Computed values

With DD-PBE0 on HSE06 geometries, we obtain for C on O's site next to F on O's site in β-Ga2O3 (space group C2/m) (charge 0, spin 1/2, on the O site with 3 Ga at a mean 1.91 Å and the O site with 3 Ga at a mean 1.87 Å, about C1 symmetry, nucleus: Ga with 1 C at 1.88 Å and 3 O at 1.92 to 1.99 Å, 1.88 Å from the atom with the most spin) (remark: this charge is never the stable one; the isotropic part lacks core polarization) an A_iso(⁶⁹Ga) of -251 MHz and a ⁶⁹Ga anisotropic hyperfine parameter b (A∥ = a + 2b) of 7.38 MHz.